First-principles data

amorphous indium gallium zinc oxide with an atomic ratio of In:Ga:Zn = 4:1:1, In atom (bonded to 6 O; to 7 O without the defect; 2.55 Å from the defect) at an O vacancy (charge +2; the missing O was bonded to 4 In; nearest metals In at 2.0 Å, In at 2.6 Å, In at 2.6 Å, In at 2.7 Å and In at 3.6 Å)
functional: LAK on r²SCAN geometries
remark: such values missed their lab check, which had only other elements; a learned potential made the glass; includes a lasting rearrangement of the glass; the sign means little, as η is near 1
¹¹⁵In nuclear quadrupole coupling constant (C_Q): 136 MHz

inward-diffusion transition state of S at the stepped Ru(101̄5) surface, S coverage 1.0 × 10¹⁴ cm⁻², lowest-energy adsorption site ↔ lowest-energy subsurface site no deeper than 2.15 Å
functional: rev-vdW-DF2
remark: the saddle leads to a state with a displaced host atom
maximal displacement magnitude among host atoms: 2.28 Å
deformation energy E_def of the host lattice: 4.26 eV

amorphous Ga-Zn oxide (Ga:Zn = 1:1), O atom (bonded to 3 Ga; 3.03 Å from the defect) at an O vacancy (charge 0; the missing O was bonded to 2 Ga and 1 Zn; nearest metals Ga at 1.5 Å, Ga at 1.6 Å, Zn at 2.3 Å, Zn at 3.3 Å and Ga at 3.6 Å)
functional: r²SCAN
remark: such values missed their lab check; a learned potential made the glass
C_Q(¹⁷O): 4.98 MHz
quadrupolar asymmetry: 0.47

loss of one F atom from adsorbed Al(CH₃)₂F to the surface, forming Al(CH₃)₂* and F*, on Al-terminated NiAl(100)
functional: RPBE//rev-vdW-DF2
activation energy (E_a) relative to the adsorbed reactant state: 0.36 eV
transition-state energy relative to the gas-phase reactant: -0.80 eV

amorphous Ga2O3, O atom (bonded to 3 Ga; 2.29 Å from the defect) at interstitial H (charge -1; as a hydroxyl; nearest metals Ga at 2.4 Å, Ga at 2.5 Å, Ga at 2.8 Å, Ga at 3.0 Å and Ga at 3.0 Å)
functional: HSE06 on r²SCAN geometries
remark: such values missed their lab check; a learned potential made the glass; metals trap two of the electrons; includes a lasting rearrangement of the glass
C_Q(¹⁷O): 5.99 MHz

polar orthorhombic HfO₂ (space group Pca2₁), F at the O position paired with Y at the Hf position, lowest-energy structure taken separately for each charge
functional: HSE06
remark: not checked against measurements
hydrostatic strain-induced shift in formation energy for charge state q = -2 at ΔV/V = -1.5%, with E_F at the valence band maximum: 230 meV
hydrostatic strain-induced shift in formation energy for charge state q = -2 at ΔV/V = +1.5%, with E_F at the valence band maximum: -225 meV
formation energy at -2% (001) biaxial strain relative to the unstrained crystal, charge state -2, Fermi level at the valence band maximum: 119 meV
formation energy at +2% (001) biaxial strain relative to the unstrained crystal, charge state -2, Fermi level at the valence band maximum: -250 meV
formation energy relative to the unstrained crystal at -1% strain under [100] uniaxial stress, charge -2, Fermi energy at the valence band edge: -3 meV
formation energy relative to the unstrained crystal at +1% strain under [100] uniaxial stress, charge -2, Fermi energy at the valence band edge: -8 meV

elementary step SiH₃CH₃* → SiH₂CH₃* + H* on the Co/Si-terminated CoSi(100) surface precovered by 1.3 iPr-amd nm⁻², 1.56 nm² cell, iPr-amd: N,N'-diisopropylacetamidinate
functional: harmonic transition-state theory on r²SCAN+rVV10//rev-vdW-DF2
remark: the same calculation in rev-vdW-DF2 missed its lab check on clean surfaces' barriers; the slab's lower magnetic state isn't used
log10 of the reverse rate coefficient in s⁻¹ per surface site at 300 °C, for unit coverages of the reacting species: 7.2
log10 of the reactive sticking coefficient at 300 °C, neglecting site blocking by the layer: 0.0

gas-phase dissociation MoO2(NH2)(iPr-amd)⁺ → MoO(NH2)(iPr-amd)⁺ + O, iPr-amd: N,N'-diisopropylacetamidinato
functional: ωB97M-V//ωB97X-D3(BJ)
remark: not checked against measurements
dissociation energy D_0: 3.79 eV